First-principles data

We ran DFT-HSE06 on CdCuSb₂ (No. 38) and found that its density of states within about 0.2 eV of the Fermi level is 0.268 states/eV per atom and its mean Fermi velocity is 11.88 10⁵ m/s. We ran DFT-HSE06 on CaRh₂GaGe (No. 107) and found that its density of states within about 0.2 eV of the Fermi level is 0.319 states/eV per atom. We ran AM05 on IrCu₃ (No. 47) (on the lattice of IrRh3) and found that its density of states within about 0.2 eV of the Fermi level is 0.909 states/eV per atom and its mean Fermi velocity is 3.473 10⁵ m/s. When Zn3SiAl (P63mc) (on the lattice of Zn3GaAl) is calculated with HSEsol (remark: doubtful: the k-mesh, or the interpolation on it, may be too coarse), the density of states within about 0.2 eV of the Fermi level is 0.333 states/eV per atom. We ran r2SCAN+SOC on Ta4CP2N (P-3m1) (on the lattice of V4CP2N) and found that its density of states within about 0.2 eV of the Fermi level is 0.366 states/eV per atom. We ran BEEF-vdW on Y₂ZrAs₃ (No. 139) and found that its density of states within about 0.2 eV of the Fermi level is 0.308 states/eV per atom. We ran DFT-r2SCAN on YRhNi (No. 74) and found that its density of states within about 0.2 eV of the Fermi level is 0.851 states/eV per atom, its Drude plasma energy (mean over directions) is 3.841 eV and its resistivity times mean free path, ρλ (mean over directions) is 11.12 10⁻¹⁶ Ω m². We ran AM05 on PdAl4Si (P4/mmm) and found that its density of states within about 0.2 eV of the Fermi level is 0.332 states/eV per atom. We ran SCAN on Hf₃TaN₄ (No. 123) and found that its density of states within about 0.2 eV of the Fermi level is 0.282 states/eV per atom. We ran DFT-r2SCAN on Ag₂Al (No. 8) and found that its density of states within about 0.2 eV of the Fermi level is 0.268 states/eV per atom. We ran rVV10 on NbZnI₄ (No. 12) and found that its density of states within about 0.2 eV of the Fermi level is 0.740 states/eV per atom, its shear modulus (Hill average) is 12.63 GPa, its Young's modulus (Hill average) is 31.90 GPa and its Poisson's ratio (Hill average) is 0.263. We ran DFT-r2SCAN on Ti₂Si (No. 189) and found that its density of states within about 0.2 eV of the Fermi level is 0.526 states/eV per atom. We ran DFT-HSE06 on Sr₂ZnAl₇ (No. 115) and found that its density of states within about 0.2 eV of the Fermi level is 0.193 states/eV per atom. We ran DFT-r2SCAN on GeSe₂ (No. 186) and found that its density of states within about 0.2 eV of the Fermi level is 0.194 states/eV per atom. We ran HISS on Gd₃ScO (No. 221) (+1.2% biaxial strain in the (001) plane) (remark: not the ground state) and found that its density of states within about 0.2 eV of the Fermi level is 0.383 states/eV per atom, its spin polarisation near the Fermi level is 38.07 %, its largest spin moment on one atom is 7.278 μB, its energy relative to the unstrained cell is 2.184 meV/atom and its mean in-plane stress, positive in tension is 1.182 GPa. We ran DFT (LDA) on Co₃Ag₃O₄ (No. 166) (remark: not the ground state) and found that its density of states within about 0.2 eV of the Fermi level is 1.502 states/eV per atom, its spin polarisation near the Fermi level is -48.40 % and its largest spin moment on one atom is 1.919 μB. When NiSnIn (Imma) is calculated with DFT-PBEsol, the density of states within about 0.2 eV of the Fermi level is 0.471 states/eV per atom, the Drude plasma energy (mean over directions) is 6.054 eV and the resistivity times mean free path, ρλ (mean over directions) is 10.99 10⁻¹⁶ Ω m². When PdAuAgIn₂ (No. 156) (on the lattice of NiAuAgIn2) is calculated with optB88-vdW, the density of states within about 0.2 eV of the Fermi level is 0.374 states/eV per atom. We ran TM on SrPdSb (No. 187) and found that its density of states within about 0.2 eV of the Fermi level is 0.503 states/eV per atom and its mean Fermi velocity is 5.955 10⁵ m/s. When YCuAu₂ (No. 139) (on the lattice of YPtAu2) is calculated with DFT (LDA), the density of states within about 0.2 eV of the Fermi level is 0.539 states/eV per atom and the mean Fermi velocity is 4.734 10⁵ m/s. We ran rMS-RPBEl on Au₂AgIn₂Sn (No. 115) (-2.25% biaxial strain in the (001) plane) and found that its density of states within about 0.2 eV of the Fermi level is 0.342 states/eV per atom and its mean in-plane stress, positive in tension is -1.061 GPa. When Pd₂AuCu (No. 123) is calculated with DFT (LDA), the density of states within about 0.2 eV of the Fermi level is 0.799 states/eV per atom and the mean Fermi velocity is 4.043 10⁵ m/s. When Zr₂IrCo₃ (No. 166) is calculated with PBEsol+SOC, the density of states within about 0.2 eV of the Fermi level is 1.192 states/eV per atom. When ZrNiCuAl (No. 187) is calculated with DFT-PBEsol, the density of states within about 0.2 eV of the Fermi level is 0.615 states/eV per atom, the shear modulus (Hill average) is 70.08 GPa, the Young's modulus (Hill average) is 182.1 GPa, the energy relative to the F-43m structure is 4.48 meV/atom, the Poisson's ratio (Hill average) is 0.299 and the longitudinal speed of sound in a polycrystal is 5.988 km/s.